Simulation summary

| Formula | Space group | Theory | Result |
|---|---|---|---|
| Sc2AgZn16 | R3m | DFT-r2SCAN | average net Bader charge per Sc atom 1.53 e; average net Bader charge per Ag atom -0.47 e; average net Bader charge per Zn atom -0.16 e |
| IrIn5 | I4/mcm | DFT-r2SCAN | average net Bader charge per Ir atom -1.29 e; average net Bader charge per In atom 0.26 e |
| SrPd3Al2 | P6/mmm | DFT-r2SCAN | average net Bader charge per Sr atom 1.39 e; average net Bader charge per Pd atom -1.49 e; average net Bader charge per Al atom 1.54 e |
| SrTi8S16 | P-3m1 | r2SCAN+rVV10 | average net Bader charge per Sr atom 1.59 e; average net Bader charge per Ti atom 1.83 e; average net Bader charge per S atom -1.01 e |